DFT results

crystal  symmetry  method  change in the energy above the starting phase on going from DFT to RPA [meV per atom]  E_RPA − E_RPA(start) [meV per atom]
beta-Ge3N4  P6_3/m, #176  the RPA on two polymorphs  0.0  0.0